DFT results

At the r2SCAN level, Si substituting for Ni at the (101) twin boundary in MnP-type NiSi (1.98 solute atoms per nm²) (remark: a lower structure may exist) shows a minimum Si–Ni separation of 2.29 Å, a min. Si-Si interatomic distance, d_min of 2.40 Å, a Q_Bader of solute Si of 0.14 e and an extra boundary-normal displacement of the grains compared with the clean boundary (positive = expansion) of 0.06 Å.

At the optB88-vdW//r²SCAN+rVV10 level, the reaction SiMe2(NMe2)2 → SiMe2(NMe2)* + NMe2* (SiMe2(NMe2)2 = bis(dimethylamino)dimethylsilane) on model native oxide of Mo: a-MoO3, 4.1 OH nm⁻² (1.46 nm² cell) (remark: not checked against measurements; one patch of a glass that a learned potential made) shows a reaction energy from the separated reactants to the adsorbed products of -1.71 eV.

At the HSE06 level, silver at a substitutional site in Ge (germanium) (net spin 1 μB at charge 0 and 2 μB at charge -1) (remark: the spin is unsure; such barriers missed their lab check, and real ones can be far lower) shows a classical electron capture barrier at charge 0 from the configuration coordinate diagram of 0.93 eV, a nonradiative electron capture barrier in the Marcus approximation, charge state 0 before capture of 1.09 eV and an E_b (Marcus), hole capture, q = -1 of 0.18 eV.

At the LC-ωPBE-D3(BJ)/SMD//B3LYP-D4 level, aqueous-phase scission of the silicon–germanium bond in SiH3-GeH3 (a molecular model for SiGe) by the F⁻ ion (3 further explicit waters, etchant at 1 mol/L, associative path) (remark: this method missed its lab check) shows a complexation free energy at 25 °C (reactant complex minus separated reactants) of 36.1 kJ mol⁻¹, an activation free energy from the separated reactants to the first transition state (Si–F bond formation) at 25 °C of 62.9 kJ mol⁻¹, a relative Gibbs energy of intermediate 1 (adduct, 25 °C, separated reactants = 0) of 57.1 kJ mol⁻¹, a ΔG(separated reactants → Int2) at 25 °C, with the bond cleaved and a new substituent on the central atom of 87.6 kJ mol⁻¹, a ΔG(INT3) vs. separated reactants (bond broken, new group on the center, 25 °C) of 84.0 kJ mol⁻¹ and a ΔG‡ of TS4 (H transfer) measured from the separated reactants at 25 °C of 88.9 kJ mol⁻¹.

According to LAK on r²SCAN geometries, an O atom (bonded to 1 In and 2 Ga at 1.84 to 2.09 Å) in amorphous oxide with a metal composition of In:Ga:Zn = 4:2:3 (defect-free, quenched sample 6) (remark: such values missed their lab check; a learned potential made the glass) has a nuclear quadrupole coupling constant C_Q of ¹⁷O of 4.87 MHz.

According to PBE0-D3(BJ)//ωB97X-D3(BJ), the gas-phase dissociative electron attachment e⁻ + AlH2Ph → AlH2⁻ + Ph (remark: not checked against measurements) has a thermochemical threshold at 0 K of 2.80 eV.

According to HSE06 on r²SCAN geometries, a Zn atom (bonded to 5 O; 3.77 Å from the defect) at an O vacancy (charge 0; the missing O was bonded to 1 Ga and 3 Zn; nearest metals Zn at 1.7 Å, Ga at 1.8 Å, Zn at 2.2 Å, Zn at 3.3 Å and Zn at 3.5 Å) in amorphous InGaZnO4 with a low mass density of 5.53 g cm⁻³ (remark: such values missed their lab check; a learned potential made the glass) has an electric quadrupole interaction constant C_Q(⁶⁷Zn) of -28.0 MHz.

According to HSE06 on r²SCAN geometries, an O atom (bonded to 2 In and 2 Zn; to 1 In and 2 Zn without the defect; 3.07 Å from the defect) at interstitial H (charge -1; as H on metal; nearest metals Zn at 1.6 Å, Zn at 1.7 Å, In at 2.9 Å, In at 3.1 Å and Zn at 3.3 Å) in amorphous oxide with a metal composition of In:Ga:Zn = 2:1:3 (remark: such values missed their lab check; a learned potential made the glass; usually not the lowest form at this charge) has a nuclear quadrupole coupling constant C_Q of ¹⁷O of -2.64 MHz.